Simulation summary

| compound | case | theory | remark | result |
|---|---|---|---|---|
| Si dangling bond (backed by three Si) with added F near the interface of SiO2 on Si(001) (model 3) | at a depth of 0.9 Å in the Si from interface 2 | HISS | one site in one model; the site was built around H, so may be tight; a lower structure may be missing; not checked against measurements | passivation energy relative to F2 molecules (negative if exothermic) with the Fermi level at Si midgap -4.97 eV; ΔE_rxn for passivation (HF in, 1/2 H2 out, EF at Si midgap, neg. = exothermic) -1.93 eV |
| O-deficient site (V_O) with 2 F added, close to the a-Al2O3/a-InGaZn4O7 interface | within non-crystalline InGaZn4O7, 1.0 Å from interface no. 1 | HISS | one site in one model; a lower structure may be missing; not checked against measurements | energy change on passivation, atoms exchanged with F2 molecules, Fermi level at midgap of amorphous InGaZn4O7 (negative if exothermic) -5.48 eV; passivation reaction energy (negative if exothermic) from 2 HF, releasing H2, Fermi level at mid-gap of amorphous InGaZn4O7 0.60 eV |
| V_O with added F near the a-Al2O3/a-InGaZnO4 interface | within non-crystalline InGaZnO4, 0.7 Å from interface no. 2 | r2SCAN | one site in one model; a lower structure may be missing; not checked against measurements | energy change on passivation, atoms exchanged with F2 molecules, Fermi level at midgap of amorphous InGaZnO4 (negative if exothermic) -4.37 eV; passivation reaction energy with HF as source and 1/2 H2 as by-product, EF at mid-gap of amorphous InGaZnO4 (negative if exothermic) -1.55 eV |
| regular As-As bond with added F near the interface of Al2O3 on As-terminated In0.5Ga0.5As(001) | 1.2 Å beneath the top (001) surface of In0.5Ga0.5As, As-terminated, in contact with Al2O3, interface 1 | r2SCAN | one site in one model; the passivant doesn't stay bonded at the defect; includes a wider rearrangement of the stack; not checked against measurements | passivation reaction energy relative to F2 molecules, with the Fermi level at In0.5Ga0.5As midgap (negative if exothermic) -4.61 eV; passivation reaction energy (negative if exothermic) from HF, releasing 1/2 H2 (Fermi level at mid-gap of In0.5Ga0.5As) -1.79 eV |
| V_O with added F near the a-HfO2/a-InGa3Zn2O8 interface | within non-crystalline InGa3Zn2O8, 1.4 Å from interface no. 1 | HISS | one site in one model; includes a wider rearrangement of the stack; a lower structure may be missing; not checked against measurements | energy change on passivation, atoms exchanged with F2 molecules, Fermi level at midgap of amorphous InGa3Zn2O8 (negative if exothermic) -2.21 eV; passivation reaction energy with HF as source and 1/2 H2 as by-product, EF at mid-gap of amorphous InGa3Zn2O8 (negative if exothermic) 0.83 eV |
| oxygen vacancy complexed with 2 F in the vicinity of the interface of amorphous Al2O3 with bixbyite-type In2O3(001) | in bixbyite In2O3, 4.7 Å from interface 1 | HSE06 | one site in one model; not checked against measurements | ΔE_pass (vs. molecular F2, EF at bixbyite In2O3 midgap, negative if exothermic) -4.91 eV; passivation reaction energy (negative if exothermic) from 2 HF, releasing H2 (Fermi level at mid-gap of bixbyite In2O3) 0.90 eV |
| V_O with added F near the a-Al2O3/a-In3GaZn2O8 interface | within non-crystalline In3GaZn2O8, 0.6 Å from interface no. 2 | r2SCAN | one site in one model; a lower structure may be missing; not checked against measurements | energy change on passivation, atoms exchanged with F2 molecules, Fermi level at midgap of amorphous In3GaZn2O8 (negative if exothermic) -4.85 eV; passivation reaction energy with HF as source and 1/2 H2 as by-product, EF at mid-gap of amorphous In3GaZn2O8 (negative if exothermic) -2.03 eV |
| an O vacancy with added 2 F near the interface of amorphous SiO2 on amorphous InGaZnO4 (model 2) | 3.2 Å into the amorphous InGaZnO4 from interface 1 | HISS | one site in one model; a nearby site is lower; a lower state of another sort isn't counted; a lower structure may be missing; includes a wider rearrangement of the stack; not checked against measurements | energy change on passivation, atoms exchanged with F2 molecules, Fermi level at midgap of amorphous InGaZnO4 (negative if exothermic) -6.65 eV; passivation reaction energy (negative if exothermic) from 2 HF, releasing H2, Fermi level at mid-gap of amorphous InGaZnO4 -0.57 eV |
| O-deficient site (V_O) with 2 F added, close to the a-HfO2/a-InGaZn4O7 interface | within non-crystalline InGaZn4O7, 0.9 Å from interface no. 2 | HSE06 | one site in one model; a nearby site is lower; a lower state of another sort isn't counted; a lower structure may be missing; not checked against measurements | energy change on passivation, atoms exchanged with F2 molecules, Fermi level at midgap of amorphous InGaZn4O7 (negative if exothermic) -6.92 eV; passivation reaction energy (negative if exothermic) from 2 HF, releasing H2, Fermi level at mid-gap of amorphous InGaZn4O7 -1.11 eV |
| an O vacancy with added 2 F near the interface of amorphous HfO2 on amorphous In2O3 | 2.4 Å into the amorphous In2O3 from interface 1 | HSE06 | one site in one model; a lower structure may be missing; not checked against measurements | energy change on passivation, atoms exchanged with F2 molecules, Fermi level at midgap of amorphous In2O3 (negative if exothermic) -4.41 eV; passivation reaction energy (negative if exothermic) from 2 HF, releasing H2, Fermi level at mid-gap of amorphous In2O3 1.40 eV |
| an O vacancy with added 2 F near the interface of monoclinic HfO2(001) on amorphous SiO2 | 0.2 Å into the monoclinic HfO2 from interface 1 | HSE06 | one site in one model; the defect moves or rebonds away from this site; includes a wider rearrangement of the stack; not checked against measurements | passivation reaction energy (negative if exothermic) exchanging atoms with F2 molecules (Fermi level at mid-gap of monoclinic HfO2) -6.04 eV; passivation reaction energy (negative if exothermic) from 2 HF, releasing H2 (Fermi level at mid-gap of monoclinic HfO2) -0.23 eV |
| O vacancy with added 2 F near the interface of SiO2 on the polar faces of 4H-SiC | d = 0.9 Å into a-SiO2 from interface 1, 4H-SiC(0001) Si face / a-SiO2 | r2SCAN | one site in one model; not checked against measurements | ΔE_rxn of passivation by atom exchange with molecular F2 (< 0 if exothermic, mid-gap Fermi level in 4H-SiC) -7.89 eV; passivation reaction energy (negative if exothermic) from 2 HF, releasing H2 (Fermi level at mid-gap of 4H-SiC) -2.26 eV |
| Si dangling bond (backed by two Si and one O) with added F near the interface of HfO2/SiO2 on Si(001) (model 2) | interface 4 (lower Si(001) face in contact with SiO2), 0.6 Å into the Si | r2SCAN | one site in one model; the site was built around H, so may be tight; a lower structure may be missing; not checked against measurements | passivation energy relative to F2 molecules (negative if exothermic) with the Fermi level at Si midgap -5.46 eV; ΔE_rxn for passivation (HF in, 1/2 H2 out, EF at Si midgap, neg. = exothermic) -2.64 eV |
| In dangling bond (backed by two As and one O) with added F near the interface of HfO2 on In-terminated InAs(001) | d = 0.2 Å into InAs, measured from interface 1 (HfO2 on the upper, cation-terminated (001) face of InAs) | HSE06 | one site in one model; the site was built around H, so may be tight; a lower structure may be missing; the passivant also bonds to other atoms; not checked against measurements | passivation reaction energy relative to F2 molecules, with the Fermi level at InAs midgap (negative if exothermic) -3.25 eV; passivation reaction energy (negative if exothermic) from HF, releasing 1/2 H2 (Fermi level at mid-gap of InAs) -0.35 eV |
| O vacancy with added F near the interface of orthorhombic Hf0.5Zr0.5O2(100) on amorphous SiO2 | located 0.3 Å inside the orthorhombic Hf0.5Zr0.5O2 layer from interface 1 | HSE06 | one site in one model; not checked against measurements | passivation reaction energy (negative if exothermic) exchanging atoms with F2 molecules (Fermi level at mid-gap of orthorhombic Hf0.5Zr0.5O2) -4.21 eV; passivation reaction energy (negative if exothermic) from HF, releasing 1/2 H2 (Fermi level at mid-gap of orthorhombic Hf0.5Zr0.5O2) -1.30 eV |
| Ga dangling bond (backed by three N) with added F near the interface of SiO2 on the polar faces of Al0.25Ga0.75N | site in Al0.25Ga0.75N, distance to interface 1 = 0.5 Å, Al0.25Ga0.75N(0001) metal face next to SiO2 | r2SCAN | one site in one model; the site was built around H, so may be tight; a lower structure may be missing; the passivant doesn't stay bonded at the defect; the defect moves or rebonds away from this site; not checked against measurements | passivation reaction energy relative to F2 molecules, with the Fermi level at Al0.25Ga0.75N midgap (negative if exothermic) -4.56 eV; passivation reaction energy (negative if exothermic) from HF, releasing 1/2 H2 (Fermi level at mid-gap of Al0.25Ga0.75N) -1.74 eV |